Calculated properties

According to SevenNet-0 (machine-learned potential), CrRh20V3 (Fmm2) has a polycrystalline shear modulus in the Voigt-Reuss-Hill approximation of 54.76 GPa, a Young's modulus E in the Hill approximation of 152.8 GPa, a Γ-point frequency of the computational cell's topmost phonon branch of 219.5 1/cm, a ΔH_mix relative to CrRh5 (P-62m) and VRh5 (P-62m) of 3.524 meV atom⁻¹, an isotropic Poisson ratio (VRH) of 0.396 and a longitudinal sound velocity vl (polycrystalline) of 5.330 km/s.
According to MACE-MPA-0 (machine-learned potential), Cd3Cu6MgSi2 (P3m1) has a polycrystalline shear modulus in the Voigt-Reuss-Hill approximation of 44.93 GPa, a Young's modulus E in the Hill approximation of 117.0 GPa, a Γ-point frequency of the computational cell's topmost phonon branch of 347.0 1/cm, a ΔH_mix relative to Mg2Cu3Si (P63/mmc) and Cd2Cu3Si (P63/mmc) of -8.488 meV atom⁻¹, an isotropic Poisson ratio (VRH) of 0.302 and a longitudinal sound velocity vl (polycrystalline) of 4.612 km/s.
At the SevenNet-0 (machine-learned potential) level, GaMn2Mo (P4/mmm) shows a polycrystalline shear modulus in the Voigt-Reuss-Hill approximation of 48.69 GPa, a Young's modulus E in the Hill approximation of 130.2 GPa, an elastic stiffness c11 of 158.9 GPa, an elastic stiffness c12 of 106.9 GPa, an elastic stiffness c13 of 110.1 GPa and an elastic stiffness c33 of 257.7 GPa.
At the PET-MAD-S 1.6 (machine-learned potential) level, IrRhSn (Pnma) shows a polycrystalline shear modulus in the Voigt-Reuss-Hill approximation of 54.31 GPa, a Young's modulus E in the Hill approximation of 148.8 GPa, a Γ-point frequency of the computational cell's topmost phonon branch of 218.5 1/cm, a ΔH_mix relative to Rh2Sn (Pnma) and Ir2Sn (Pnma) of -3.647 meV atom⁻¹, an isotropic Poisson ratio (VRH) of 0.370 and a longitudinal sound velocity vl (polycrystalline) of 4.268 km/s.
According to PET-MAD-S 1.6 (machine-learned potential), AuTa5 (Cmmm) has a polycrystalline shear modulus in the Voigt-Reuss-Hill approximation of 68.86 GPa, a Young's modulus E in the Hill approximation of 182.0 GPa, an isotropic Poisson ratio (VRH) of 0.321, a longitudinal sound velocity vl (polycrystalline) of 3.904 km/s, a transverse elastic wave velocity in the polycrystal of 2.003 km/s and a ΘD (elastic) of 256.0 K.
At the DFT-LDA level, Ga3Al2P2As3 (C2) shows a polycrystalline shear modulus in the Voigt-Reuss-Hill approximation of 47.83 GPa, a Young's modulus E in the Hill approximation of 119.7 GPa, an isotropic Poisson ratio (VRH) of 0.251 and a theoretical Vickers hardness (Hv, empirical model) of 7.223 GPa.
At the HSE06+D3 level, Al4Cl4S3Se (P3m1) shows a polycrystalline shear modulus in the Voigt-Reuss-Hill approximation of 11.40 GPa, a Young's modulus E in the Hill approximation of 29.07 GPa, an elastic stiffness c11 of 85.38 GPa, an elastic stiffness c12 of 24.92 GPa, an elastic stiffness c13 of 3.40 GPa and an elastic stiffness c33 of 18.45 GPa.
According to MACE-MPA-0+D3(BJ) (machine-learned potential), ClH2HgN (Pmma) has a polycrystalline shear modulus in the Voigt-Reuss-Hill approximation of 9.89 GPa, a Young's modulus E in the Hill approximation of 27.20 GPa and an isotropic Poisson ratio (VRH) of 0.374.